{"compound": "rhombohedral Al6WO12", "space_group": "R-3", "method": "DFT-r2SCAN", "orientationally averaged effective hole mass (harmonic average) [m_0]": 1.017}
{"compound": "rhombohedral ordered Mg0.75Zn0.25O", "space_group": "R-3m", "method": "PET-MAD-S 1.6+D3(BJ) (machine-learned potential)", "volume per atom [A^3/atom]": 9.3}
{"compound": "Sc2InAlN4", "space_group": "R-3m", "method": "DFT-PBEsol", "orientationally averaged effective hole mass (harmonic average) [m_0]": 0.627}
{"compound": "SrAgIn", "space_group": "Imm2", "system": "-0.75% biaxial strain in the (001) plane", "method": "DFT-PBEsol", "remark": "without LO-TO splitting", "ω_max(Γ) [cm^-1]": 141}